DFT results

Q: What does transition-state theory on optB88-vdW//r2SCAN+rVV10 (no better than guessing on published processes) give for the initial uptake of bis(cyclopentadienyl)ruthenium after the inhibitor acetic acid (100 Pa; a layer with a one-molecule gap in each cell wherever it stays) on bare TiN(100) versus amorphous SiO2 with 4.1 OH per nm² (precursor at 10 Pa) (remark: r2SCAN+rVV10 missed its lab check on sticking probabilities; first steps on ideal surfaces, not a film's selectivity; one patch of a glass that a learned potential made; the limits are for a further step that takes 1 s or no time; the slab has a lower form; this approach missed its lab check on selectivity; uptake on TiN(100) is rough)?
A: The lower end of the estimated range of log10 of the TiN(100) versus SiO₂ uptake-rate ratio at 150 °C is 12.7 and the upper limit of the common logarithm of the ratio of the uptake rate on the (100) surface of TiN to that on SiO₂ at 150 °C is 20.7.